According to DFT (PBEsol), IrSr2 (Fm-3m) has an E_f of -0.02 eV per atom.
At the r2SCAN meta-GGA level, Au2CaMg4 (P4_2/mnm) shows an E_f of -0.52 eV per atom.
According to r2SCAN meta-GGA, Al4Co2IrRh (P4/mmm) (remark: doubtful) has an E_f of -0.84 eV per atom.
At the PET-MAD-S 1.6 (machine-learned potential) level, RuBiAs (P21/c) shows an E_f of -0.19 eV per atom.
According to HSE06 hybrid DFT, Mg3Pd4Ta (P4/mmm) (remark: doubtful: it includes the strain energy of another functional's geometry) has an E_f of -0.71 eV per atom.
According to LAK, O6SbY3 (R-3) (remark: doubtful: it includes the strain energy of another functional's geometry) has an E_f of -3.19 eV per atom.
According to vdW-DF3-opt1, a freestanding sheet of Cl6Li2Te (P-31m) (number of layers: 1) (remark: doubtful: it includes the strain energy of another functional's geometry) has an E_f of -1.30 eV per atom.
According to PET-MAD-S 1.6 (machine-learned potential), N3YZr2 (P-3m1) has an E_f of -2.00 eV per atom.